Simulation summary

amorphous oxide of Ga and Zn in the atomic ratio 1:5, Zn atom (bonded to 4 O; 3.00 Å from the defect) at an O vacancy (charge 0; the missing O was bonded to 2 Ga and 1 Zn; nearest metals Ga at 1.6 Å, Ga at 1.8 Å, Zn at 2.5 Å, Zn at 3.0 Å and Zn at 3.4 Å); r²SCAN (remark: not checked against measurements; a learned potential made the glass; with the core hole its sign may differ); initial-state Zn 1s core-level shift (CLS) from the mean Zn binding energy in the defect-free film: 0.03 eV; initial-state ΔBE(Zn 1s) vs. the same atom without the defect: 0.14 eV
a shorted capacitor of tetragonal (P42/nmc) ZrO2 (100) between O-ended RuO2(100) electrodes, 8 cation planes thick, clamped to the polar phase's lattice, pseudocubic indices, fourfold axis in the plane along the polar phase's long axis, rutile RuO2 strained to fit the film, single domain; r2SCAN+rVV10 (remark: not checked against measurements; an electrode reconstructed; an interface reacted); polarisation perpendicular to the film for its central atomic structure at E = 0, relative to Fm-3m fluorite: 0.3 μC cm⁻²; strain normal to the interface at the film's mid-thickness, taking bulk with the same in-plane lattice as zero: 0.0 %
gaseous In(py)Br3, from the crystal with space group Pbca, 8 formula units per primitive cell; rev-vdW-DF2; lowest harmonic wavenumber: 13 cm-1
the reaction CHC* → CH* + C* on Al/Cu-terminated η2-CuAl(001) (axes b < c < a); harmonic transition-state theory on optB88-vdW//rev-vdW-DF2 (remark: the same calculation in rev-vdW-DF2 missed its lab check on barriers; the surface itself rearranges); log10 of the forward rate coefficient in s⁻¹ at 200 °C: -6.6; log10 of the forward rate coefficient in s⁻¹ at 300 °C: -3.4; log10 of the forward rate coefficient in s⁻¹ at 400 °C: -1.1; log10 of the reverse rate constant in s⁻¹ at 300 °C, per site at unit coverages: -1.1
m-ZrO2, Tc-for-Zr substitution, charge +2, spin 1/2, about C1 symmetry, nucleus: Tc with 7 O at 1.81 to 2.34 Å, part of the defect and with the most spin; PBEsol on HSE06 geometries; Voronoi spin population of the atom: 0.698 electrons
pristine (111) facet of Pt, ordered monolayer of the thiol C11H24OS (R-SH → RS* + ½ H2, R = 11-hydroxyundecyl), 3.75 × 10¹⁴ molecules/cm², 1 per cell; optB88-vdW on rev-vdW-DF2 geometries (remark: not checked against measurements; noisy by about 0.05 eV); WF of the uncoated surface: 5.98 eV
amorphous-phase As2Se3, one He atom, diffusion bottleneck in a single cell, its center 2.08 Å from the closest atom of the guest-free glass, closest contact d(He–Se) = 2.61 Å; rev-vdW-DF2 on r2SCAN+rVV10 geometries (remark: not checked against measurements; a learned potential made the glass; a lower path may be missing); gas permeation barrier, taken as the maximum insertion energy along the easiest path through the glass with respect to the free gas: 0.49 eV; diffusion energy barrier ΔE_diff (top of the easiest pathway through the glass, with the lowest-energy site as zero): 0.47 eV
Ga2O3 with an amorphous structure, Ga atom (neighbours O at 1.86, 1.96, 1.98 and 2.14 Å; H at 1.62 Å; nearest metal Ga at 3.07 Å; 1.62 Å from the defect) at interstitial H (charge -1; as H on metal; nearest metals Ga at 1.6 Å, Ga at 1.9 Å, Ga at 2.9 Å, Ga at 3.0 Å and Ga at 3.4 Å); r²SCAN (remark: not checked against measurements; a learned potential made the glass; usually not the lowest form at this charge; includes a lasting rearrangement of the glass; without the cell's charged background, about 0.2 eV higher per unit of positive charge; with the core hole its sign may differ); initial-state Ga 1s core-level shift (CLS) from the mean Ga binding energy in the defect-free film: -0.13 eV; initial-state ΔBE(Ga 1s) vs. the same atom without the defect: -0.09 eV
Si(111), with one OH on each top Si atom, ordered monolayer of the silanetriol C12H28O3Si (O-H* + R-Si(OH)3 → O-Si(OH)2R* + H2O, R = dodecyl), 3.91 molecules per nm², 2 per cell; rev-vdW-DF2 (remark: this kind of calculation missed its lab check; the silanes aren't cross-linked); monolayer height, measured from the uncoated surface's highest atom to the molecules' highest atom with H omitted: 12.3 angstrom
hydroxylated anatase TiO2(001) surface (4.7 terminal OH/nm²), O atom (bonded to C and Hf, and to Ti of the surface; one of 3 alike) of intact adsorbed Hf(OMe)4, adsorption density 0.78 nm⁻²; r2SCAN on r2SCAN+rVV10 geometries (remark: the real surface's full reconstruction is left out); Bader effective charge of oxygen in the ground state: -1.22 e; Bader charge of O with the core hole (hole charge included): -0.73 e; change in adsorbate Bader electron population from the ground state to the core-hole state (overestimates electron transfer): 0.25; full span of initial-state O 1s XPS shifts within the set of like atoms (highest − lowest): 0.33 eV
gaseous Ru(acac)2(cod)⁺, doublet, cation of: bis(acetylacetonato)(1,5-cyclooctadiene)ruthenium; ωB97X-D3(BJ); largest O-Ru-cod angle: 135 degrees
H-capped diamond(111), each top C atom bonded to exactly one H, ordered monolayer of the alkene C10H20 (C-H* + R-CH=CH2 → C-CH2CH2R*, R = octyl), 3.65 × 10¹⁴ molecules/cm², 1 per cell; rev-vdW-DF2 (remark: this kind of calculation missed its lab check; such changes were mostly too negative); vacuum level shift ΔE_vac on coating, excluding band bending: -0.40 eV
amorphous In-Zn oxide (In:Zn = 1:5), O atom (neighbours Zn at 1.99 Å (which has 3 O), Zn at 2.09 Å (5 O), Zn at 2.17 Å (4 O), Zn at 2.21 Å (4 O), In at 2.23 Å (6 O); 2.63 Å from the defect) at an O vacancy holding one H (charge +1; as H on metal; the missing O was bonded to 4 Zn; nearest metals Zn at 1.9 Å, Zn at 1.9 Å, Zn at 2.1 Å, Zn at 2.6 Å and Zn at 3.2 Å); r²SCAN (remark: such values missed their lab check; a learned potential made the glass); oxygen-17 quadrupolar coupling C_Q: 1.69 MHz; EFG tensor asymmetry: 0.72
parallel bilayer of WSi2N4 in AbBcBbA AbBcBbA stacking, under -4% biaxial strain, stacking listed bottom to top, anions in uppercase; optB86b-vdW (remark: not checked against measurements); energy vs. the AbBcBbA BcCaCcB stacking: 45.72 meV per unit cell; interlayer gap Δz between the interfacial atomic planes: 3.377 angstrom
pristine cobalt (0001) substrate, surface Co atom (bonded to H and 9 Co, and to C of the adsorbate; level with the adsorbate-free surface's top heavy atom; one of 2 alike) beside intact adsorbed (benzene)(1,3-cyclohexadiene)ruthenium, adsorption density 1.19 nm⁻²; r2SCAN ΔSCF on r2SCAN+rVV10 geometries (remark: its lab check passed, but had no case like this; partly dissociated, with a bond stretched by over 18%; its calibration, in a metal, may not carry over; about the mean of a spin-split line); Co 2p3/2 core-level binding energy (CLBE, Fermi-level reference, aligned to one measured peak): 778.35 eV
bond scission in adsorbed CH3C(CH2)NC(CH2)NCH(CH2)CH2 yielding CH2CH(CH2)NC(CH2)NC(CH2)CH2* + H* on the Ni/Si termination of NiSi(010) (Miller indices for b < a < c); RPBE//rev-vdW-DF2 (remark: not checked against measurements; may include a sideways shift of the top layer, which this method favours); surface reaction energy ΔE, each adsorbate in its own cell: 0.05 eV
4H-SiC, vanadium-for-Si substitution neighboring a H interstitial, 4H polytype, charge +1, spin 1/2, on the quasi-cubic site of Si, about C1 symmetry, nucleus: V with 1 H at 1.85 Å, 4 C at 1.89 to 2.19 Å and 3 Si at 2.55 to 2.62 Å, part of the defect and with the most spin; DD-PBE0 on HSE06 geometries (remark: transition-metal guests' couplings missed their lab check; the orbital term is left out, and may be large); ⁵¹V isotropic HFCC: -102 MHz; b(⁵¹V) (A_∥ = a + 2b): -85.0 MHz
interstitial H near the interface of SiO2 on GaN(1-100), 1.3 Å into the GaN from interface 2, bonded to 1 N at charge +1, bonded to 3 Ga at charge -1; HSE06 (remark: one site in one model; a metastable level; the H stays a proton, with its electrons on the stack's own atoms; its depth differs with its charge; this method missed its lab check); (0/-1) charge transition level above the VBM of GaN: 2.94 eV; E_C − E_t (0/-1, GaN): 0.27 eV; (0/-1) charge transition level above the a-SiO2 VBM: 4.21 eV; E_c − E(0/-1), amorphous SiO2: 3.26 eV
single Os atom adsorbed on Rh(110); PBEsol (remark: the same calculation in r2SCAN+rVV10 missed its lab check on barriers; functionals disagree on its spin); adatom migration barrier for hopping in the most favourable direction: 0.694 eV; E_a for hopping along the second-fastest diffusion direction: 2.205 eV; energy barrier for the exchange mechanism with a surface atom: 0.659 eV
SiH2CH3 on the Ni-terminated (100) surface of δ-Ni2Si (axes b < a < c) bearing 2.9 PF3 species per nm², supercell area of 1.05 nm²; optB88-vdW//rev-vdW-DF2 (remark: the same calculation in rev-vdW-DF2 missed its lab check on clean surfaces; the layer rearranges into a higher form than its reference, and a lower one may exist); ΔE_f (vs. CH4(g), SiH4(g), H2(g)): -1.39 eV; E_ads − E_ads(clean surface), positive if weaker: 0.13 eV
Hf-doped (11-21)[1-100] symmetric tilt GB in hcp Ru, area per solute atom of 0.84 nm²; PBEsol (remark: only its sign in r2SCAN was checked against measurements); Rice-Wang embrittlement energy per solute atom, signed negative for embrittlers and positive for cohesion enhancers, solute not redistributed after cleavage: -0.78 eV
TiB2 (P6/mmm), Os-for-Ti substitution; optB86b-vdW on r2SCAN geometries (remark: not checked against measurements; may not be converged with the cell's size); defect formation energy of dissolved Os, chemical potentials fixed by bulk Os and bulk Ti: 4.46 eV
alpha-quartz SiO2 (P3_221), B-for-Si substitution neighboring a S-for-O substitution, charge 0, spin 1/2, about C1 symmetry, nucleus: O with 2 Si at 1.61 Å, 3.02 Å from the atom with the most spin; PBEsol on HSE06 geometries; ¹⁷O A_iso: -7.47 MHz; ¹⁷O anisotropic hfi parameter (A∥ − a)/2: -2.95 MHz; ¹⁷O nuclear quadrupole coupling e²Qq/h: -5.05 MHz; Voronoi spin population of the atom: 0.021 electrons
HfSiO4 (I41/amd), Al on Si's site next to interstitial H, charge +1, spin 1/2, about C1 symmetry, nucleus: Si with 4 O at 1.62 to 1.63 Å, 3.43 Å from the atom with the most spin; r2SCAN on HSE06 geometries (remark: the isotropic part lacks core polarization); A_iso(²⁹Si): 3.21 MHz; ²⁹Si dipolar hyperfine coupling T (A∥ = a_iso + 2T): -0.30 MHz